Calculated properties

aluminum molybdenum oxide (Al4Mo6O15) (R-3c)
functional: r2SCAN+U
average volume per atom: 10 A^3/atom

K2NaLiNb4O8 (P3m1)
functional: HSE06
theoretical direct gap E_g^dir: 2.33 eV
theoretical energy gap including spin-orbit interaction: 2.18 eV

MnSn(PO4)2 (P21/m)
functional: r2SCAN+U
ΔE_f: -2.3 eV/atom

cesium iron vanadium oxide (CsFe3V2O10) (R3)
functional: r2SCAN+U
highest magnetic moment on any atom: 3.85 Bohr magnetons
volume magnetization μ_0M: 0.00 T
FM stabilisation energy against the most favourable competing order: -182 meV per magnetic atom